Simulation summary

rock-salt AgBr [Fm-3m], holes / HSE06 + spin-orbit coupling / Seebeck coefficient S at T = 900 K and doping concentration 1e+18 cm⁻³ 814 uV/K / Seebeck coefficient S at T = 900 K and doping concentration 1e+19 cm⁻³ 616 uV/K / Seebeck coefficient S at T = 900 K and doping concentration 1e+20 cm⁻³ 419 uV/K / Seebeck coefficient S at T = 900 K and doping concentration 1e+21 cm⁻³ 231 uV/K